Calculations on cubic K6Na14Tl18Zn (space group Pm-3) with r2SCAN meta-GGA yield a nearest neighbours (Zn–Tl) of 3.12 Å, a nearest neighbours (Na–Tl) of 3.23 Å and a nearest neighbours (K–Tl) of 3.67 Å. With r2SCAN meta-GGA, we obtain for TaZn3 (space group Pm-3m) a nearest neighbours (Ta–Zn) of 2.75 Å. Calculations on tetragonal AlGa4La5 (space group P4/mmm) with r2SCAN meta-GGA yield a nearest neighbours (La–Ga) of 3.26 Å and a nearest neighbours (La–Al) of 3.30 Å. Calculations on monoclinic C2H3CuN4S (space group P21/c) with r2SCAN+rVV10 yield a nearest neighbours (C–H) of 1.09 Å, a nearest neighbours (N–N) of 1.32 Å, a nearest neighbours (C–N) of 1.33 Å, a nearest neighbours (C–S) of 1.74 Å and a nearest neighbours (Cu–N) of 1.96 Å.